Simulation summary

1. MoRuHg in I4mm, #107: PET-OMAD-S (machine-learned potential) Hill shear modulus 68.30 GPa, modulus of elasticity (Hill average) 180.7 GPa, elastic modulus C$_{11}$ 271.3 GPa, elastic modulus C$_{12}$ 106.5 GPa, elastic modulus C$_{13}$ 141.3 GPa, elastic modulus C$_{33}$ 210.5 GPa
2. CaSnTe$_{2}$ in P4/mmm, #123: PET-MAD-S 1.6 (machine-learned potential) Hill shear modulus 24.59 GPa, modulus of elasticity (Hill average) 61.59 GPa, elastic modulus C$_{11}$ 73.35 GPa, elastic modulus C$_{12}$ 39.48 GPa, elastic modulus C$_{13}$ 11.29 GPa, elastic modulus C$_{33}$ 102.8 GPa
3. V$_{5}$Cu in Cmmm, #65: MACE-MPA-0 (machine-learned potential) Hill shear modulus 46.45 GPa, modulus of elasticity (Hill average) 125.8 GPa, ν (Hill average) 0.355, aggregate compressional wave velocity V$_{P}$ 5.539 km/s, transverse wave speed c$_{T}$ in a polycrystalline solid 2.627 km/s, Debye temperature from elastic constants 373.4 K
4. MgZnHfTiN$_{4}$ in P2/m, #10: PET-OMat-S (machine-learned potential) Hill shear modulus 101.1 GPa, modulus of elasticity (Hill average) 258.5 GPa, highest phonon frequency at q = 0 for the cell used in the calculation 672.9 cm⁻¹, ν (Hill average) 0.279, aggregate compressional wave velocity V$_{P}$ 6.753 km/s, transverse wave speed c$_{T}$ in a polycrystalline solid 3.740 km/s
5. BaAl$_{2}$Se$_{4}$ in I422, #97: PET-OMat-S+D3(BJ) (machine-learned potential) Hill shear modulus 19.24 GPa, modulus of elasticity (Hill average) 48.28 GPa, elastic modulus C$_{11}$ 51.55 GPa, elastic modulus C$_{12}$ 20.20 GPa, elastic modulus C$_{13}$ 18.56 GPa, elastic modulus C$_{33}$ 82.54 GPa
6. CdMnP in P4/nmm, #129: MACE-MPA-0 (machine-learned potential) (remark: doubtful: it relaxed to a cell whose proportions differ from the given one's by over 8%) Hill shear modulus 17.60 GPa, modulus of elasticity (Hill average) 48.94 GPa, elastic modulus C$_{11}$ 131.3 GPa, elastic modulus C$_{12}$ 68.37 GPa, elastic modulus C$_{13}$ 59.94 GPa, elastic modulus C$_{33}$ 72.41 GPa
7. HfGe$_{2}$TiO$_{8}$ in Cmmm, #65: r2SCAN meta-GGA Hill shear modulus 130.1 GPa, modulus of elasticity (Hill average) 330.6 GPa, ν (Hill average) 0.271, aggregate compressional wave velocity V$_{P}$ 7.897 km/s, transverse wave speed c$_{T}$ in a polycrystalline solid 4.426 km/s
8. Cd$_{2}$GeTe$_{4}$ in I$\bar{4}$, #82: PET-MAD-S 1.6 (machine-learned potential) Hill shear modulus 14.70 GPa, modulus of elasticity (Hill average) 37.56 GPa, elastic modulus C$_{11}$ 43.63 GPa, elastic modulus C$_{12}$ 26.62 GPa, elastic modulus C$_{13}$ 20.20 GPa, elastic modulus C$_{33}$ 35.67 GPa
9. CdGeTeO$_{6}$ in P312, #149: SevenNet-l3i5 (machine-learned potential) Hill shear modulus 46.57 GPa, modulus of elasticity (Hill average) 122.5 GPa, elastic modulus C$_{11}$ 243.6 GPa, elastic modulus C$_{12}$ 117.0 GPa, elastic modulus C$_{13}$ 57.78 GPa, elastic modulus C$_{33}$ 124.4 GPa
10. In2PAs in I-42d: DFT (PBEsol) Hill shear modulus 28.92 GPa, modulus of elasticity (Hill average) 74.85 GPa, elastic modulus C$_{11}$ 85.77 GPa, elastic modulus C$_{12}$ 47.92 GPa, elastic modulus C$_{13}$ 48.06 GPa, elastic modulus C$_{33}$ 85.53 GPa
11. K$_{2}$BaSnI$_{6}$ in R3, #146: DFT (PBEsol) Hill shear modulus 3.69 GPa, modulus of elasticity (Hill average) 10.19 GPa, elastic modulus C$_{11}$ 20.78 GPa, elastic modulus C$_{12}$ 14.07 GPa, elastic modulus C$_{13}$ 11.90 GPa
12. WMo$_{3}$Ru$_{4}$ in P$\bar{6}$m2, #187: MACE-MPA-0 (machine-learned potential) Hill shear modulus 84.04 GPa, modulus of elasticity (Hill average) 228.9 GPa, elastic modulus C$_{11}$ 379.8 GPa, elastic modulus C$_{12}$ 210.2 GPa, elastic modulus C$_{13}$ 211.5 GPa, elastic modulus C$_{33}$ 471.0 GPa
13. In$_{3}$P$_{2}$As in Pmn2$_{1}$, #31: DFT-LDA Hill shear modulus 32.51 GPa, modulus of elasticity (Hill average) 84.12 GPa, ν (Hill average) 0.294, H$_{V}$ (empirical estimate) 4.909 GPa, aggregate compressional wave velocity V$_{P}$ 4.613 km/s
14. Ca$_{2}$Mg$_{4}$Te$_{3}$S$_{3}$ in C2/m, #12: PET-OMAD-S (machine-learned potential) Hill shear modulus 26.44 GPa, modulus of elasticity (Hill average) 65.38 GPa, highest phonon frequency at q = 0 for the cell used in the calculation 313.4 cm⁻¹, E$_{mix}$ (ref. CaMg$_{2}$S$_{3}$ and CaMg$_{2}$Te$_{3}$, both P$\bar{3}$m1) 83.41 meV atom⁻¹, ν (Hill average) 0.237, aggregate compressional wave velocity V$_{P}$ 4.449 km/s
15. MgLa$_{2}$Hg$_{3}$ in P4/mmm, #123: PET-OMAD-S (machine-learned potential) Hill shear modulus 15.04 GPa, modulus of elasticity (Hill average) 41.14 GPa, elastic modulus C$_{11}$ 53.85 GPa, elastic modulus C$_{12}$ 45.95 GPa, elastic modulus C$_{13}$ 49.32 GPa, elastic modulus C$_{33}$ 84.97 GPa
16. SrBaNBr in R-3m: PET-MAD-S 1.6+D3(BJ) (machine-learned potential) Hill shear modulus 27.31 GPa, modulus of elasticity (Hill average) 68.07 GPa, elastic modulus C$_{11}$ 78.28 GPa, elastic modulus C$_{12}$ 26.15 GPa, elastic modulus C$_{13}$ 26.63 GPa, elastic modulus C$_{33}$ 87.98 GPa
17. Li$_{2}$LaBiS$_{4}$ in P2/m, #10: PET-MAD-S 1.6+D3(BJ) (machine-learned potential) Hill shear modulus 25.43 GPa, modulus of elasticity (Hill average) 65.10 GPa, highest phonon frequency at q = 0 for the cell used in the calculation 281.3 cm⁻¹, ν (Hill average) 0.280, aggregate compressional wave velocity V$_{P}$ 4.211 km/s, transverse wave speed c$_{T}$ in a polycrystalline solid 2.328 km/s
18. ZrZnCu4 in F-43m: PET-OMat-S (machine-learned potential) Hill shear modulus 52.52 GPa, modulus of elasticity (Hill average) 138.3 GPa, elastic modulus C$_{11}$ 173.0 GPa, elastic modulus C$_{12}$ 102.3 GPa, elastic modulus C$_{44}$ 68.49 GPa, ν (Hill average) 0.317
19. Zr$_{2}$TiPtSi$_{4}$ in Pm, #6: DFT (PBEsol) Hill shear modulus 46.79 GPa, modulus of elasticity (Hill average) 127.4 GPa, ν (Hill average) 0.361, aggregate compressional wave velocity V$_{P}$ 5.526 km/s, transverse wave speed c$_{T}$ in a polycrystalline solid 2.575 km/s, Debye temperature from elastic constants 343.9 K
20. Cu$_{2}$MgSiS$_{2}$Te$_{2}$ in Fmm2, #42: MACE-MPA-0 (machine-learned potential) Hill shear modulus 18.52 GPa, modulus of elasticity (Hill average) 49.49 GPa, highest phonon frequency at q = 0 for the cell used in the calculation 392.5 cm⁻¹, ν (Hill average) 0.336, aggregate compressional wave velocity V$_{P}$ 4.118 km/s, transverse wave speed c$_{T}$ in a polycrystalline solid 2.046 km/s
21. SnSi5 in P3m1: GFN1-xTB (tight binding) Hill shear modulus 35.00 GPa, modulus of elasticity (Hill average) 91.08 GPa, elastic modulus C$_{11}$ 124.6 GPa, elastic modulus C$_{12}$ 51.69 GPa, elastic modulus C$_{13}$ 45.93 GPa, elastic modulus C$_{33}$ 151.5 GPa
22. HfRu$_{2}$TiO$_{8}$ in Cmmm, #65: PET-OMAD-S (machine-learned potential) Hill shear modulus 95.32 GPa, modulus of elasticity (Hill average) 251.6 GPa, ν (Hill average) 0.320, aggregate compressional wave velocity V$_{P}$ 7.152 km/s, transverse wave speed c$_{T}$ in a polycrystalline solid 3.680 km/s, Debye temperature from elastic constants 552.7 K
23. KZnSb in P4/nmm, #129: PET-OMAD-S (machine-learned potential) Hill shear modulus 14.15 GPa, modulus of elasticity (Hill average) 35.49 GPa, elastic modulus C$_{11}$ 48.64 GPa, elastic modulus C$_{12}$ 11.97 GPa, elastic modulus C$_{13}$ 15.82 GPa, elastic modulus C$_{33}$ 33.60 GPa
24. NiAuBi$_{3}$ in P2$_{1}$/m, #11: MACE-MPA-0 (machine-learned potential) Hill shear modulus 14.58 GPa, modulus of elasticity (Hill average) 39.62 GPa, ν (Hill average) 0.359, aggregate compressional wave velocity V$_{P}$ 2.408 km/s, transverse wave speed c$_{T}$ in a polycrystalline solid 1.129 km/s, Debye temperature from elastic constants 128.3 K